First-principles data

With r2SCAN meta-GGA, we obtain for the (100) facet of orthorhombic Y₃Co₃Al in Cmcm (Y₃Co₃Al termination above Y₃Co₃Al) a tensile surface stress τ averaged over in-plane directions of 1.1 N/m.